First-principles data

Compound	Theory	Remark	E_f [CH4(g)/NH3(g)/H2(g) reference] [eV]
surface-bound CH3N on (001)-oriented, Mo/N-terminated beta-phase Mo2N	optB88-vdW//rev-vdW-DF2	the same calculation in rev-vdW-DF2 missed its lab check	-0.01